Formula	Symmetry	System	Theory	Remark	Result
hexagonal ZrPdZn	P63/mmc, #194	(11-23) surface	r2SCAN	-	specific surface energy 1.70 J/m^2
Nb6Pd7	R-3m	-	r2SCAN	-	V/N 16.4 A^3/atom
Chevrel-phase LaMo6S8	-	(11-20) surface	r2SCAN	on (11−20), C next to Mo, H to Mo and S	r2SCAN CH4* dissociation barrier 1.39 eV; dissociative adsorption barrier of gas-phase CH4 (r2SCAN) 1.145 eV; transition-state energy ETS for dissociative adsorption of CH4 (r²SCAN) 1.14 eV
cubic FeNi7	Fm-3m, #225	(111) surface	RPBE	-	adsorption energy of atomic hydrogen at the GGA-RPBE level -0.45 eV; adsorption energy of atomic oxygen at the GGA-RPBE level 0.08 eV; RPBE adsorption energy of H relative to that of O -0.53 eV
tetragonal Ag2ZnGeTe4	I-4, #82	-	r2SCAN	-	volumetric mass density 5.87 g/cm3; decomposition energy ΔEd (compound minus competing phases) -11 meV/atom; cohesive energy 2.74 eV/atom
tetragonal Zr2Co2Zn	P4/mbm, #127	(211) surface	r2SCAN	-	workfunction 3.97 eV
LaMgCu2	P63/mmc	-	r2SCAN	-	formation energy per atom -0.15 eV/atom
trigonal Zr6ON2	P-31m, #162	-	r²SCAN+rVV10	-	net magnetic moment μ 0.00 μB/atom